crystal & symmetry & theory & result \\
\hline
Na₃Y₄AgSe₄S₄ & #8 & r2SCAN & incompressibility 48 GPa \\
Na₂MgAl₂SiO₄(PO₄)₂ & #142 & r2SCAN & incompressibility 151 GPa \\
TlLa₄AlTiTa₄O₂₀ & #4 & r2SCAN & cell volume per atom 13.2 Å³/atom \\
GdY2Sc2ZrO12 & Cm & HSE06 & calculated minimum direct band gap 5.26 eV \\